Compound, Symmetry, Case, Method, Remark, Result
O vacancy near an interface of the HfO2/SiO2/Si(001) stack, -, "in amorphous HfO2, 3.6 Å away from interface 3, which is the second interface between SiO2 and HfO2, with 3 bonds to Hf", HISS, one site in one model; shallow levels aren't counted; a lower structure may be missing, equilibrium charge state at E_F = E_VBM of Si 2 e; stable charge state at the Si CBM 0.00 e
HfF4(100) with one added HfF4 unit, -, "reaction HfI2* + 2 F* → HfF2I2(g) at the added Hf atom (originally bonded to 6 F), 1.52 nm² cell", HSE06-D3(BJ)//r2SCAN+rVV10, not checked against measurements, desorption energy of the volatile etch product 1.79 eV
single interstitial Co atom in a-Al3O3N, -, "charge +1, Fermi level at the gap centre, ⟨lowest-energy site⟩ averaged over the simulation cells", HSE06 on r2SCAN geometries, not checked against measurements; a learned potential made the glass, solution energy relative to an isolated Co atom -2.54 eV
"interfacial N dangling bond backed by three Ga, with F added, in Al2SiO5/GaN(0001)", -, "d = 1.2 Å into GaN, interface 2: N-polar GaN(000-1)/Al2SiO5", HISS, one site in one model; a metastable level in HSE06; a lower structure may be missing; the carrier is trapped on other atoms nearby; the same calculation in HSE06 missed its lab check, (+2/+1) charge transition level above the VBM of GaN 0.18 eV; (+1/0) charge transition level above the VBM of GaN 1.22 eV
a-In-Ga-O (cation ratio In:Ga = 3:1), -, "In atom (bonded to 6 O; to 5 O without the defect; 3.26 Å from the defect) at an O vacancy (charge +2; the missing O was bonded to 3 In and 1 Ga; nearest metals In at 2.2 Å, Ga at 2.2 Å, In at 2.3 Å, In at 2.5 Å and In at 3.3 Å)", DFT-r2SCAN, "such values missed their lab check, which had only other elements; a learned potential made the glass; the structure isn't a minimum in HSE06; the sign means little, as η is near 1", quadrupole coupling constant C_Q of ¹¹⁵In -221 MHz; EFG asymmetry parameter η 0.97
anatase titanium dioxide, -, "yttrium-on-titanium substitution, charge 0, spin 1/2, about C2v symmetry, nucleus: Ti with 6 O at 1.82 to 2.14 Å, 2.14 Å from the atom with the most spin, mean of 2 alike", DFT-HSE06, "a lower, rearranged state exists", isotropic part of the ⁴⁷Ti hyperfine tensor 2.76 MHz; ⁴⁷Ti anisotropic hyperfine coupling b (A∥ = a + 2b) -0.14 MHz; e²qQ/h of ⁴⁷Ti 30.8 MHz; EFG asymmetry parameter η 0.52; spin density integrated over the atom's Voronoi cell -0.019 electrons; s-projected spin magnetization within the atom's PAW sphere -0.001 electrons
Rh, Fm-3m, "Cl-O pair (Cl on Rh's site and interstitial O), 108-site supercell", RPBE on rescaled r2SCAN geometries, "not checked against measurements; the interaction reaches far, so further shells and periodic images may matter; only an order of magnitude, with no vibrational entropy", "log₁₀ K_pair at 100 °C (dilute-limit equilibrium ratio of pair concentration to the product of isolated-solute concentrations, all per host atom) 12.8; log₁₀ K_pair at 400 °C (dilute-limit equilibrium ratio of pair concentration to the product of isolated-solute concentrations, all per host atom) 6.7"
adsorbed NH2NH on Ru(10-15) bearing 0.6 preadsorbed 4-isopropyltoluene (p-cymene) molecules per nm², -, "1.69 nm² cell, cymene: p-cymene", optB88-vdW//rev-vdW-DF2, the same calculation in rev-vdW-DF2 missed its lab check on clean surfaces; the search may have missed a lower arrangement of the layer, formation energy ΔE_f with respect to gaseous NH3 and H2 0.30 eV
a-In-Zn-O (cation ratio In:Zn = 1:2), -, "O atom (bonded to 1 In and 3 Zn; 3.31 Å from the defect) at an O vacancy holding one H (charge +1; as H on metal; the missing O was bonded to 4 Zn; nearest metals Zn at 1.8 Å, Zn at 1.8 Å, Zn at 2.0 Å, Zn at 2.4 Å and Zn at 3.1 Å)", DFT-r2SCAN, "not checked against measurements; a learned potential made the glass; without the cell's charged background, about 0.2 eV higher per unit of positive charge; with the core hole its sign may differ", initial-state O 1s core-level binding energy shift relative to the O average in the defect-free film -0.20 eV; change in the atom's initial-state O 1s binding energy on introducing the defect 0.18 eV
"layered hexagonal BeO doped with 4.17 cat% Mg, held flat", -, "fully relaxed Be46Mg2O48 supercell, one special quasi-random structure", HSE06 on r2SCAN+rVV10 geometries, this method missed its lab check, calculated band gap (counting any defect levels) 7.60 eV
CdTe (cadmium telluride), -, "sodium-on-cadmium substitution adjacent to a tellurium monovacancy, charge +1, atom: Te with 3 Cd at 2.79 to 2.81 Å and 1 Na at 2.95 Å, 3.0 Å from the defect", r2SCAN ΔSCF, "such values missed their lab check, which had only other elements", change in tellurium 3d binding energy from its perfect-crystal value -0.13 eV; Te 3d initial-state CLS vs. defect-free bulk -0.23 eV; screening contribution to the Te 3d binding-energy shift with respect to the pristine crystal 0.10 eV
β-PbF2(111) surface, -, "reaction Pb(NH3)2* + 2 F* → Pb vacancy + PbF2(NH3)2(g) at a top Pb atom (originally bonded to 7 F), in-plane supercell area: 1.35 nm2", r2SCAN+rVV10, not checked against measurements; a state may be metastable; the vacancy's form may be peculiar to r2SCAN+rVV10, desorption energy of the volatile etch product 2.10 eV
InAl3P4, P-43m, "Rh on In's site, an ordered alloy, in the growth that favours it most, with chemical potentials relative to the elements of -1.3 eV for Rh and -0.3 eV for In", r2SCAN with HSE06 band edges, the defect may not keep this charge in a larger cell; an unsure finite-size correction; not checked against measurements, "formation energy (charge -3, Fermi level at VBM) 9.48 eV"
Co transport along the Σ5 (001) twist grain boundary in fcc Cu, -, -, DFT-r2SCAN, this method missed its lab check, "vacancy-mediated migration barrier of substitutional Co on Cu sites along [310], as an Co–vacancy pair 0.29 eV; vacancy-mediated migration barrier of substitutional Co on Cu sites along [-130], as an Co–vacancy pair 0.29 eV; migration energy of the Co interstitial or interstitialcy along [310] 0.32 eV; migration energy of the Co interstitial or interstitialcy along [-130] 0.32 eV"
monoclinic HfO2(001) film on an amorphous SiO2 substrate, -, Si atom (bonded to 3 O at 1.62 to 1.66 Å and 1 Si at 2.36 Å; 1.6 Å from the defect's centre; 2.9 Å into the amorphous SiO2 from the interface) at an O vacancy (charge 0; 2.0 Å into the amorphous SiO2 from the interface) in a stack, DFT-HSE06, one small model of the interface, ground-state IAO charge of Si 1.36 e
"Zn-doped SiGe (F-43m, 7.3×10²⁰ cm⁻³, 3.12% of Ge sites substituted)", -, "ordered alloy, neutral dopants in a periodic supercell, undoped r2SCAN lattice parameters, without SOC", LAK on r2SCAN geometries, not checked against measurements, hole Fermi energy (E_v − E_F) with the acceptors replaced by host atoms and their holes compensated by jellium 0.439 eV
reaction Ir(hfac)(CO)2(g) + 1/2 SiH(CH3)3(g) → Ir(s) + 1/2 Si(CH3)3(OC(CF3)(CHC(CF3)(O)))(g) + 1/2 Hhfac(g) + 2 CO(g), -, "Hhfac: hexafluoroacetylacetone (enol), hfac: hexafluoroacetylacetonate", rev-vdW-DF2, "this method missed its lab check, putting depositions too far uphill", "electronic reaction energy ΔE_r 0.82 eV; ΔG_rxn (200 °C, each gas at 1 bar) -0.38 eV; ΔG_rxn (300 °C, each gas at 1 bar) -0.61 eV; ΔG_rxn (400 °C, each gas at 1 bar) -0.84 eV"
"antipolar orthorhombic (Pbca) ZrO2 doped with 3.12 cat.% Zn, charge-compensated by oxygen vacancies on 1.56% of the O sites", -, "in-plane cell vectors of the polar phase's (001) plane scaled by +2% biaxial strain, own orientation of lowest energy, one special quasi-random Zr31ZnO63 cell", DFT (LDA), not checked against measurements, smallest of the three pseudocubic lattice parameters 4.904 Å; second-longest pseudocubic lattice parameter 5.114 Å; longest pseudocubic lattice parameter 5.310 Å
α-cristobalite SiO2(101) slab bearing 4.9 single silanols (≡Si-OH) per square nanometer of surface, -, "band of the Zr-O stretch of OH bonded to Zr (the lower in wavenumber of 2 such; 2 modes per cell) at the reacting site before the step Zr-O-H* + Hf(NMe2)4 → Zr-O-Hf(NMe2)3* + HNMe2 (earlier: ZrCl4 binds at O-H and loses Cl as HCl, then H2O replaces the grafted group's Cl with OH, releasing HCl (three times)), slab model with a cell area of 1.6 nm²", DFT-PBEsol, -, mean bond distance of the stretching bonds 2.032 Å
a-In–Ga–Zn–O with cation ratio In:Ga:Zn = 1:4:1, -, "Ga atom (bonded to 4 O; 3.45 Å from the defect) at interstitial H (charge -1; as a hydroxyl; nearest metals Zn at 2.7 Å, In at 2.7 Å, In at 3.1 Å, Zn at 3.2 Å and Ga at 3.3 Å)", HSE06 on r2SCAN geometries, "such values missed their lab check; a learned potential made the glass; metals trap two of the electrons, and in HSE06 such forms are almost never as stable as charge +1", nuclear quadrupole coupling constant C_Q of ⁷¹Ga -14.4 MHz
"hydroxylated α-Al2O3(0001), with 15.3 bridging OH per nm²", -, "band of the C-C stretch of CH bonded to two C and Hf (mixed with the bend of CH bonded to two C and Hf; C-C stretch of CH3 bonded to C; the 4th highest in wavenumber of 4 such; one mode per cell) at the reacting site after the step O-H* + Hf(MeCp)2Me(OMe) → O-Hf(MeCp)2(OMe)* + CH4, 1.4 nm² cell", r2SCAN+rVV10, the product may have lower forms, mean bond distance of the stretching bonds 1.413 Å; Cartesian interatomic force constant along the bond 29.5 eV/Å²; contrib. of named motion to band 43 %
ZnO (zinc oxide), "P6_3mc, no. 186", "wurtzite phase, (11-20) biaxial tension, equal in-plane strains, zero stress normal to the plane", DFT-r2SCAN, -, interatomic distance of the most elongated Zn-O neighbor pair at 10% applied biaxial strain 2.111 Å; interatomic distance of the most elongated Zn-O neighbor pair at 12% applied biaxial strain 2.167 Å; interatomic distance of the most elongated Zn-O neighbor pair at 13% applied biaxial strain 2.212 Å; interatomic distance of the most elongated Zn-O neighbor pair at 13.5% applied biaxial strain 2.243 Å; interatomic distance of the most elongated Zn-O neighbor pair at 14% applied biaxial strain 2.313 Å; interatomic distance of the most elongated Zn-O neighbor pair at 14.2% applied biaxial strain 2.399 Å
O_i at the Σ3 (111)[1-10] STGB in CsCl-type IrAl, -, solute concentration at the boundary of 1 atom/0.62 nm², DFT-PBEsol, not checked against measurements; the fracture surfaces are metastable, "Rice-Wang change in work of separation per solute atom, solute left in its as-cleaved position (negative if embrittling) -0.84 eV"
diffusion of the pair of substitutional Cu and a vacancy on Ni sites along the Σ9 (221)[1-10] symmetric tilt grain boundary in CsCl-type NiAl, -, -, RPBE, not checked against measurements, E_seg relative to the same defect in bulk NiAl (negative = bound) -0.53 eV
bare Co(0001) substrate, -, "ordered monolayer of the alkyne C8H6 (R-C≡CH → RCC* + ½ H2, R = phenyl)", rev-vdW-DF2, this kind of calculation missed its lab check, "coverage Γ of lowest E per molecule (tested at 3.17, 3.81 and 4.76) 3.17 molecules/nm²"
the aqueous oxidation of the Si-Si bond of Si(OH)3-Si(SiH3)2GeH3 (a cluster model of SiGe) by HO2⁻, -, "3 further explicit waters, etchant at 1 mol/L, multistep oxidation", ωB97M-V/C-PCM//B3LYP-D4, this method missed its lab check; the change with temperature is unreliable, decadic logarithm of the Eyring–Polanyi rate per bond in s⁻¹ at 80 °C with etchant at 1 mol dm⁻³ 7.5
amino-functionalized m-HfO2(001) with bridging NH2 at 3.8 per nm² and bridging OH at 3.8 per nm², -, "recoil ejection of H from the surface, H recoil perpendicular to and away from the surface, site 1.39 Å below the outermost atom, 1 H–O surface bond, cell area 1.06 nm², 0 K", DFT-r2SCAN, not checked against measurements, ΔE for removal of neutral H to infinity (all atoms frozen) 5.23 eV
GaAs (gallium arsenide), -, "boron-on-gallium substitution adjacent to an arsenic monovacancy, μ_tot(q = +3) = 0 μB, μ_tot(q = +2) = 1 μB", DD-r2SCAN, one charge is never the lowest (negative U), mass-weighted displacement ΔQ between charge states +3 and +2 4.94 amu^½ Å; largest atomic displacement between the +3 and +2 charge states 0.38 Å
substitutional Ni on the Co sublattice at the Σ5 (310)[001] symmetric tilt boundary in fluorite CoSi2, -, number of solute atoms per unit GB area = 1.12 nm⁻², DFT-PBEsol, not checked against measurements; a lower structure may exist, "segregation energy at the most favourable site relative to the corresponding bulk CoSi2 site, negative if bound -0.13 eV"
a regular Si-Si bond with added H and OH near the interface of SiO2 on Si(001) (model 3), -, 1.6 Å into the Si from interface 1, DFT-HSE06, one site in one model; a lower structure may be missing; its depth differs with its charge; this method missed its lab check, thermodynamic charge-state transition energy (+2/0) from the top of the silicon valence band 0.03 eV
gaseous La(NH2)(OiPr), -, name: amido(isopropoxo)lanthanum, ωB97M-V//ωB97X-D3(BJ), not checked against measurements, adiabatic electron affinity E_ea 0.64 eV
single interstitial Ir atom in a-Sc2O3, -, "in the +3 charge state, mean over the most stable site of each cell", DFT-r2SCAN, this method missed its lab check; a learned potential made the glass, nearest-neighbor distance of Ir 1.93 Å